First-principles data

Crystal  Case  Method  Remark  Monolayer thickness (from the uncoated surface's top atom to the molecules', not counting H) [Å]
clean rutile TiO2 (110) surface  ordered monolayer of the thiol C6H6S (R-SH → RS* + H*, R = phenyl, H* on a surface anion), Γ = 3.49 molecules nm⁻², 2/cell  rev-vdW-DF2  this kind of calculation missed its lab check; sensitive to the slab's thickness; protons moved, so the layer isn't quite the equation's product  4.4